DFT results

crystal  symmetry  system  theory  remark  result
wurtzite gallium nitride  -  F interstitial defect next to As on the N site, net charge -1 e  r²SCAN  -  mean Bader charge per atom for 3 N atoms lying 3.8 Å from the defect center -1.59 e; Bader partial charge q on one gallium atom lying 4.4 Å from the defect center 1.62 e
β-silicon nitride  P6₃/m  Pt on the Si site, charge 0, atom: N with 2 Si at 1.70 to 1.71 Å and 1 Pt at 1.88 Å, 1.9 Å from the defect  r²SCAN  -  ground-state Bader charge of N -1.75 e; defect-induced change in the Bader charge on nitrogen 0.56 e
α-cristobalite SiO₂(101) with 4.9 Q³ silanols/nm²  -  N atom (in C4H13N2Si; bonded to 2 C and Si) of the adsorbed product of the step O-H* + SiH(NMe2)3 → O-SiH(NMe2)2* + HNMe2, adsorbed at an areal density of 0.61/nm²  r²SCAN on r²SCAN+rVV10 geometries  the product may have lower forms  ground-state Bader charge of N -1.58 e; N Bader charge (core-hole state, incl. hole charge) -1.34 e; adsorbate Bader electron gain in the core-hole state (overstates charge transfer) 0.08
wurtzite aluminum nitride  P6₃mc  Al monovacancy next to Si on the Al site, charge -2, atom: N with 3 Al at 1.78 to 1.80 Å, 2.1 Å from the defect  r²SCAN  -  ground-state Bader charge of N -2.32 e; defect-induced change in the Bader charge on nitrogen 0.08 e
vanadium  Im3̄m  N interstitial migration, rate-limiting transition state for 3D diffusion, N adjacent to 4 V  r²SCAN  run without spin, though r2SCAN would give the crystal moments  partial charge on nitrogen from Bader analysis -1.61 e; volume of the N atom's Bader basin 10.0 Å³
clean m-HfO₂(1̄11)  -  N atom (bonded to 2 C and Si, and to Hf of the surface) of intact adsorbed SiMe3(NMe2), adsorbed at an areal density of 0.76/nm²  r²SCAN on r²SCAN+rVV10 geometries  -  ground-state Bader charge of N -1.47 e; N Bader charge (core-hole state, incl. hole charge) -1.30 e; adsorbate Bader electron gain in the core-hole state (overstates charge transfer) 0.14
am-InGaZnO₄ with a surface OH concentration of 6.9 per nm²  -  N atom (in C10H31N5Ta; bonded to 2 C and Ta, and to Ga of the surface) of reacted Ta(NMe2)5 (turned into C10H31N5Ta (with H from the slab, on Ga and O)), adsorbed at an areal density of 0.86/nm²  r²SCAN on r²SCAN+rVV10 geometries  one small patch, and a learned potential made the glass; the surface is metastable, as it has a lower form; other products may be lower  ground-state Bader charge of N -1.26 e; N Bader charge (core-hole state, incl. hole charge) -1.19 e; adsorbate Bader electron gain in the core-hole state (overstates charge transfer) 0.23
bare NiAl(110)  -  N atom (bonded to 2 C and Hf; one of 2 alike) of intact adsorbed Hf(NMe2)4, coverage 1.08 per nm²  r²SCAN on r²SCAN+rVV10 geometries  the hole is probably overscreened in this small cell  N Bader charge (core-hole state, incl. hole charge) -1.19 e; adsorbate Bader electron gain in the core-hole state (overstates charge transfer) 0.58
Si2N2O  Cmc21  Al on Si's site next to a vacancy of N, charge 0, atom: N with 2 Si at 1.69 to 1.70 Å and 1 Al at 1.78 Å, 1.8 Å from the defect  r²SCAN  -  ground-state Bader charge of N -2.32 e; defect-induced change in the Bader charge on nitrogen -0.01 e
adsorbate-free Rh (111) facet  -  N atom (bonded to 2 C and Sn, and to Rh of the surface; one of 2 alike) of intact adsorbed Sn(NMe2)4, adsorbed at an areal density of 1.01/nm²  r²SCAN on r²SCAN+rVV10 geometries  partly dissociated, with a bond stretched by over 18%; at best metastable, as a reacted form is lower  ground-state Bader charge of N -1.12 e; N Bader charge (core-hole state, incl. hole charge) -1.15 e; adsorbate Bader electron gain in the core-hole state (overstates charge transfer) 0.77
adsorbate-free Ir (111) facet  -  N atom (bonded to 3 C, and to Ir of the surface) of intact adsorbed NMe3, adsorbed at an areal density of 0.98/nm²  r²SCAN on r²SCAN+rVV10 geometries  -  ground-state Bader charge of N -1.05 e; N Bader charge (core-hole state, incl. hole charge) -1.10 e; adsorbate Bader electron gain in the core-hole state (overstates charge transfer) 0.44
adsorbate-free W (110) facet  -  N atom (bonded to 2 C and Si, and to W of the surface) of intact adsorbed SiMe3(NMe2), adsorbed at an areal density of 0.88/nm²  r²SCAN on r²SCAN+rVV10 geometries  -  ground-state Bader charge of N -1.46 e; N Bader charge (core-hole state, incl. hole charge) -1.31 e; adsorbate Bader electron gain in the core-hole state (overstates charge transfer) 0.42
amorphous HfO2 between TiN(001) electrodes with 5.2 more O per nm²  -  N atom (bonded to 5 Ti at 2.10 to 2.20 Å and 1 Hf at 2.66 Å; in the electrode's outer plane) in a stack  r²SCAN  one small model of the interface; the stack has a lower, rebuilt form  ground-state Bader charge of N -1.73 e
hydroxylated wurtzite ZnO(0001), with 5.6 bridging OH per nm²  -  N atom (in C6H18N3Sn; bonded to 2 C and Sn) of the adsorbed product of the step O-H* + Sn(NMe2)4 → O-Sn(NMe2)3* + HNMe2, coverage 0.92 per nm²  r²SCAN on r²SCAN+rVV10 geometries  the slab has an unscreened polarization field; the product may have lower forms  ground-state Bader charge of N -1.33 e; N Bader charge (core-hole state, incl. hole charge) -1.21 e; adsorbate Bader electron gain in the core-hole state (overstates charge transfer) 0.23
molybdenum disilicide  I4/mmm  Si-site N at a (110) planar stacking fault (SF), R = 1/4[11̄1]  r²SCAN  -  nitrogen Bader net charge at the nearest site to the fault plane -1.83 e; nearest-neighbour distance of N at the site closest to the fault plane 1.865 Å; nitrogen Bader net charge away from the fault (bulk-like site) -1.78 e; distance between N and its closest neighboring atom, far from the fault 1.752 Å; V_rel (far from the fault) -1.1 Å³
bare RuAl(110)  -  N atom (in C2H5N; bonded to 2 C, and to Al and Ru of the surface) of reacted Ta(NMe2)5 (split into C8H24N4Ta (on Al and Ru), C2H5N (on Al and Ru) and H (on Ru)), coverage 1.00 per nm²  r²SCAN on r²SCAN+rVV10 geometries  other products may be lower  ground-state Bader charge of N -1.38 e; N Bader charge (core-hole state, incl. hole charge) -1.28 e; adsorbate Bader electron gain in the core-hole state (overstates charge transfer) 0.73